Within HSE, the vacancy-Li pair (VMg–LiMg) in B1 MgO (minimum-energy configuration at every charge state) (remark: the pair may not be bound; the supercell may bias an open shell's anisotropy; a charge isn't stable at this strain; not checked against measurements) is found to have a defect level (-1/-2) above Ev with +2% biaxial strain in the (001) plane, in the energetically preferred orientation of 1.208 eV. Within r2SCAN+rVV10//rev-vdW-DF2, the reaction Hf(N(CH3)2)2N* → Hf(N(CH3)2)N* + N(CH3)2* on Hf/N-terminated HfN(100) (remark: this method puts whole depositions too far uphill; the program warned about an electronic state) is found to have a ΔE of reaction with adsorbates at infinite separation of 1.05 eV. Within rev-vdW-DF2, SiH4 adsorbed on Si-terminated C54-TiSi2(111) precovered with 17.6 Ti per nm² (1.36 nm² cell) (remark: an adsorbed state may be short-lived; it may split as it lands) is found to have a nearest surface Ti distance from adsorbate Si of 2.75 angstrom, a nearest surface Ti distance from adsorbate H of 2.14 angstrom and a d_max(Si-H) within the adsorbate of 1.53 angstrom. the gas-phase ligand exchange AlF3 + SiH2Cl2 → AlClF2 + SiH2ClF was studied in PBE0-D3(BJ)//ωB97X-D3(BJ) (remark: not checked against measurements), where its ΔH_rxn at 298 K equals -19.2 kJ/mol. Within BEEF-vdW on rescaled rev-vdW-DF2 geometries, Si-terminated tetragonal MoSi2(112) with N substituted for one first-layer Si atom (N does not stay on-site when relaxed) (remark: the same calculation in rev-vdW-DF2 missed its lab check on pure metals) is found to have a ΔE_sub (N from NH3(g) − 3/2 H2(g), Si to Si(s)) of 1.85 eV and an impurity segregation energy, E(this site) − E(same site type 4.4 Å deep) of -2.26 eV. Within RPBE on r2SCAN geometries, the I2 intrinsic stacking fault on (0001) in a random hcp Ru0.833Rh0.167 alloy (no segregation) (remark: the same calculation in r2SCAN missed its lab check) is found to have a stacking-fault energy γSF of 456 mJ/m². Within CCSD(T)//ωB97X-D3(BJ), the gas-phase ion-pair dissociation e⁻ + TaHF → TaF⁺ + H⁻ + e⁻ (remark: not checked against measurements; a ground state's spin is unsure) is found to have a thermochemical threshold at 0 K of 9.64 eV. The H-vacancy pair (H_i–V_Si) in zinc-blende SiGe (an ordered alloy, charge 0, spin 1/2, about Cs symmetry, nucleus: Ge with 3 Si at 2.39 to 2.40 Å, with the most spin) was studied in HSE, where its net spin within the atom's Voronoi cell equals 0.432 electrons, its l = 0 projected spin population in the atom's PAW sphere equals 0.047 electrons, its site-projected net spin of p character (PAW sphere) equals 0.211 electrons and its d contribution to the site's PAW-sphere spin magnetisation equals -0.001 electrons. An O atom (bonded to 2 In, 1 Ga and 1 Zn at 1.86 to 2.23 Å) in a-InGaZnO (In:Ga:Zn = 1:1:2) (melt-quench model no. 2, without defects) was studied in r²SCAN (remark: such values missed their lab check; a learned potential made the glass), where its ¹⁷O quadrupole coupling constant (C_Q) equals 2.84 MHz and its quadrupolar asymmetry parameter ηQ equals 0.83. The reaction Si-H + HF → Si-F + H2 of one molecule with one Si-H bond in a-Si:H with C_H = 10 at.% (simulation cell: H12Si108) (at one 1.49 Å bond picked as typical, with the attacked Si bonded to 2 H and 2 Si, and the leaving H to 1 Si, before the molecule comes) was studied in r2SCAN+rVV10 (remark: a learned potential made the glass), where its net Bader charge of the silicon atom under attack equals 1.34 e and its net Bader charge on the departing H equals -0.63 e. An O atom (bonded to 2 Ga and 1 Zn; 3.66 Å from the defect) at interstitial H (charge -1; as a hydroxyl; nearest metals Zn at 2.3 Å, In at 2.4 Å, Zn at 2.4 Å, Zn at 2.5 Å and Zn at 2.8 Å) in amorphous InGaZnO4 was studied in HSE06 on r2SCAN geometries (remark: such values missed their lab check; a learned potential made the glass; it may ionize in a larger cell; metals trap two of the electrons, and in HSE06 such forms are almost never as stable as charge +1; includes a lasting rearrangement of the glass), where its ¹⁷O quadrupole coupling constant (C_Q) equals 4.87 MHz. Within RPBE, a Ga dangling bond (backed by three N) near the interface of Al2O3 on Al0.25Ga0.75N(0001) (0.9 Å into the Al0.25Ga0.75N from interface 1, the Ga face, (0001), of Al0.25Ga0.75N against Al2O3, total charge 0, reaction: Ga• + NH3 → Ga-NH2 + H) (remark: one path at one site in one model; the released atom ends up bonded, not free; not checked against measurements) is found to have a reverse reaction barrier of 0.34 eV. CCN* → CN* + C* on the Si-terminated (011) surface of MnP-type RhSi (b < a < c) was studied in r2SCAN+rVV10//rev-vdW-DF2 (remark: the same calculation in rev-vdW-DF2 missed its lab check), where its forward barrier Ea,fwd, referenced to the adsorbed reactant equals 2.01 eV. Within r²SCAN, hydrogen trapped by the carbon vacancy in Ti2CN (I41/amd) (H coordinated to 6 Ti, one N atom shifted from its own site onto the C sublattice) (remark: not checked against measurements; the lone vacancy reconstructs, with one N atom moved from its own site to a site of C) is found to have an interstitial H–vacancy binding energy without zero-point correction (positive = attractive) of 2.17 eV and a binding energy Eb between the vacancy and the H interstitial (zero-point vibrations included, positive if binding is favourable) of 2.33 eV. Within LAK + Landauer transport, S substituting for Co at the Σ3 (112)[1-10] symmetric tilt grain boundary in fluorite CoSi2 (2.89 solute atoms/nm²) (remark: the same calculation in r2SCAN missed its lab check on pure metals' clean boundaries; may not be converged) is found to have an excess specific resistance relative to the clean boundary of 0.97 fΩ m², a resistance-area product of 2.77 fΩ m², a mean probability of electron backscattering at the interface of 69.1 % and a Landauer conductance divided by cross-sectional area of 0.2494 ×10¹⁵ S/m². Within scalar-relativistic r2SCAN, an isolated neutral Cl–Se atom pair (lowest-energy electronic state found) is found to have a HOMO eigenvalue at an interatomic distance of 1.1 Å of -3.23 eV, a HOMO eigenvalue at an interatomic distance of 1.2 Å of -3.44 eV, a HOMO eigenvalue at an interatomic distance of 1.3 Å of -3.69 eV, a HOMO eigenvalue at an interatomic distance of 1.4 Å of -3.97 eV, a HOMO eigenvalue at an interatomic distance of 1.5 Å of -4.26 eV and a HOMO eigenvalue at an interatomic distance of 1.6 Å of -4.55 eV. An O atom (bonded to 1 In, 1 Ga and 1 Zn; 3.95 Å from the defect) at interstitial H (charge +1; as a hydroxyl; nearest metals Ga at 2.4 Å, Ga at 2.7 Å, In at 2.8 Å, Ga at 3.1 Å and Ga at 3.4 Å) in amorphous In-Ga-Zn oxide (In:Ga:Zn = 3:2:1) was studied in r²SCAN (remark: such values missed their lab check; a learned potential made the glass), where its ¹⁷O quadrupole coupling constant (C_Q) equals 4.96 MHz and its quadrupolar asymmetry parameter ηQ equals 0.35. Within ωB97X-D3(BJ), gaseous Si(OMe)(OEt) (name: ethoxo(methoxo)silicon) is found to have a net Hirshfeld charge on the Si atom of 0.27 e, a net Hirshfeld charge on the methoxide ligand of -0.14 e and a sum of Hirshfeld atomic charges over the ethoxo ligand of -0.13 e. The band of the Mo-Cl stretch of Cl bonded to Mo (mixed with the motion of the slab's own bonds; one mode per cell) at the reacting site after the step Si-H* + MoCl5 → Si-MoCl4* + HCl on H/Si(100)-(2×1) at 1 ML coverage (one H on each dimerized Si) (simulation cell of 1.2 nm²) was studied in GGA-PBEsol (remark: the product may have lower forms), where its mean bond length ⟨r⟩ of the stretching bonds equals 2.285 angstrom. the reaction Ni(CO)2(PF3)(g) → Ni(CO)2(g) + PF3(g) was studied in PBE0-D3(BJ)//ωB97X-D3(BJ) (remark: not checked against measurements), where its D_0 equals 1.32 eV. L12 Pd3Sn (Pm-3m) (r2SCAN-relaxed structure) was studied in r2SCAN + Boltzmann transport with a constant mean free path (remark: this method missed its lab check), where its low-field ordinary Hall constant at 295 K (positive if hole-like) equals 45.7 ×10⁻¹⁰ m³/C. Within r2SCAN-D4//ωB97X-D3(BJ), the gas-phase dissociative electron attachment e⁻ + Ta(allyl)Cl4 → TaCl4 + allyl⁻ (remark: not checked against measurements) is found to have a thermochemical threshold at 0 K of 1.40 eV. A Cl atom (in Cl5W; bonded to W; Cl-W 2.32 Å) of reacted WCl6 (split into Cl5W (on Ir and O) and Cl (on Ir)) on Ir(111) with one fcc-bound O atom per four top-layer Ir atoms (2×2 periodicity) (surface coverage 0.98 nm⁻²) was studied in r2SCAN ΔSCF on r2SCAN+rVV10 geometries (remark: not checked against measurements; other products may be lower), where its ΔBE(Cl 2p3/2) vs. Cl bonded to W in WCl6(g) (adsorbate-free surface work function Φ added) equals -2.29 eV, its Cl 2p3/2 BE shift, initial-state part (adsorbate-free surface WF added, reference: Cl bonded to W in gas-phase WCl6) equals -0.58 eV and its core-hole screening part of the Cl 2p3/2 CLS relative to Cl bonded to W in an isolated WCl6 molecule, with the pre-adsorption surface work function added to the binding energy equals -1.71 eV. L12 ScIr3 (r2SCAN-relaxed structure) was studied in LAK, where its ballistic conductance per unit area across the (001) plane equals 1.18 ×10¹⁵ S/m², its ballistic conductance per unit area across the (110) plane equals 1.18 ×10¹⁵ S/m² and its ballistic conductance per unit area across the (111) plane equals 1.17 ×10¹⁵ S/m².